Co6Zn3Si2Ge (No. 65), (001) in-plane biaxial strain of +1%
functional: r2SCAN
remark: without LO-TO splitting
highest Γ-point phonon frequency: 369 1/cm